We ran PET-OMat-S (machine-learned potential) on ZrTi2CdIn2 (No. 139) (lattice parameters set to ZrTi2ZnIn2 values) (remark: without LO-TO splitting) and found that its ω_max(Γ) is 254 1/cm.

We ran sX-LDA on LiHgBr3 (No. 12) (ε_biax = -1% in the (001) plane) and found that its calculated electronic band gap is 2.7 eV.

We ran PBEsol on IrNiSi2 (Pmn21) and found that its density of states within about 0.2 eV of the Fermi energy is 0.171 states/eV per atom, its VRH shear modulus G is 108.0 GPa, its polycrystalline Young's modulus (Hill) is 276.2 GPa, its ν (Hill average) is 0.279, its polycrystalline longitudinal sound velocity is 6.021 km s⁻¹ and its transverse sound velocity v_t of the polycrystalline aggregate is 3.334 km s⁻¹.

We ran HSE06 on EuAgTeF (No. 129) (lattice parameters set to EuAgSeF values) and found that its calculated electronic band gap is 2.1 eV.